| formula | case | theory | remark | adiabatic ionization energy (AIE) [eV] |
|---|---|---|---|---|
| gaseous RuBr2(CO)2 | name: dibromodicarbonylruthenium | CCSD(T)//ωB97X-D3(BJ) | not checked against measurements; a ground state's spin is unsure | 9.08 |